ordered Hf0.25Zr0.75O2 (No. 111) / SevenNet-0 (machine-learned potential) / cell volume per atom 11.6 Å^3/atom
CuH4CoO4 (No. 2) / HSE06 / largest local magnetic moment (spin contribution) 2.740 μB
ordered MoS1.5Se0.5 (No. 12), +1.6% equibiaxial strain in (100), other strain components zero / PBE+D3(BJ) / harmonic average of the effective mass of holes over crystal directions 0.731 m_e / total energy per atom referenced to zero strain 6.997 meV/atom / average in-plane stress (tensile positive) 4.030 GPa
Ru3PtPdNi (No. 25) / PBE / electronic DOS in a window of about ±0.2 eV centered on the Fermi energy 1.524 states/eV per atom